Calculated properties

r2SCAN+rVV10 run on isolated slab with 6 metal-atom layers built from bulk ferroelectric Pca21 HfO2 in the (010) orientation, polar axis c, 2×1 cell, bare, doped with 2 La for Hf and 1 O vacancy per 53 Å² cell, dopants in the middle layers (remark: not checked against measurements; includes the doped film's leaving its phase) finished: mean effective coordination number (ECoN) of La = 7.6, mean La–ligand bond length = 2.500 Å, mean La Bader charge = 2.17 e, shortest La–La distance = 3.97 Å, d_min(La–V_O) = 1.97 Å, bond-vector change averaged over bonds far from the dopants = 0.39 Å
r2SCAN+rVV10 run on M-phase (P21/c) Hf0.5Zr0.5O2 (001) film with 6 layers of metal ions and vacuum on both sides, Hf and Zr in alternate planes, 2×1 cell, bare, doped with 1 La for Hf and 1 interstitial H per 53 Å² cell, dopants in the middle layers (remark: not checked against measurements) finished: mean effective coordination number (ECoN) of La = 6.9, mean La–ligand bond length = 2.408 Å, mean La Bader charge = 2.15 e, min. La–H dist. = 2.77 Å, bond-vector change averaged over bonds far from the dopants = 0.07 Å
r2SCAN+rVV10 run on a free-standing (110) film of 6 cation layers cut from rutile (P42/mnm) TiO2, 2×1 cell, bare, doped with 1 La for Ti and 1 interstitial H per 38 Å² cell, dopants in the second cation layer (remark: not checked against measurements) finished: mean effective coordination number (ECoN) of La = 6.1, mean La–ligand bond length = 2.386 Å, mean La Bader charge = 2.18 e, min. La–H dist. = 3.59 Å, bond-vector change averaged over bonds far from the dopants = 0.02 Å